DFT results

* one Mn atom on a free-standing graphene membrane with a H-terminated nanopore made by removing one six-membered ring, with 6 rim atoms bearing one H each, at the transition state for crossing the sheet: r2SCAN+rVV10 (remark: the highest hop lies on one face, not in the crossing) distance from the sheet's mid-plane 1.32 Å, Bader charge of Mn 0.78 e, Hirshfeld moment of Mn 4.69 μB, net spin moment 5 μB
* one zirconium adatom on unsupported graphene with a 555–777 reconstructed divacancy, at the transition state for crossing the sheet: r2SCAN+rVV10 distance from the sheet's mid-plane 0.46 Å, Bader charge of Zr 1.99 e, Hirshfeld moment of Zr 0.02 μB, net spin moment 0.0 μB, shortest Zr-C distance 1.99 Å, deformation energy of the sheet 9.73 eV
* one Y atom on free-standing monolayer 1T-PtS2 with two S vacancies, one in each face and as close as they can be, at the transition state for passing through: r2SCAN+rVV10 distance from the sheet's mid-plane 1.26 Å, Bader charge of Y 1.91 e, Hirshfeld moment of Y 0.05 μB, net spin moment 1 μB, shortest Y-S distance 2.60 Å, shortest Y-Pt distance 2.73 Å
* isolated In atom on suspended defect-free single-layer 2H-MoS2, strained 4% biaxially in tension, at its landing site: r2SCAN+rVV10 (remark: this method missed its lab check) distance from the sheet's mid-plane 3.65 Å
* one Co atom on free-standing pristine monolayer 1T-TiS2, at its deepest site: r2SCAN+rVV10 distance from the sheet's mid-plane 1.09 Å, Bader charge of Co 0.41 e, Hirshfeld moment of Co 1.20 μB, net spin moment 1 μB, shortest Co-S distance 2.13 Å, shortest Co-Ti distance 2.50 Å
* one niobium atom on an unsupported 1H-MoTe2 monolayer with a pair of tellurium vacancies stacked directly above one another in the two faces, at its landing site: r2SCAN+rVV10 (remark: this method missed its lab check) distance from the sheet's mid-plane 1.69 Å